Calculated properties

Crystal, Space group, Case, Functional, Electronic density of states near the Fermi level (within about 0.4 eV) [states/eV per atom]
monoclinic Hf3Zr2C2N3, "Cm, #8", "Cl substitutional on C (next to 3 Hf and 3 Zr), substitution level 1/6", HSE06, 0.226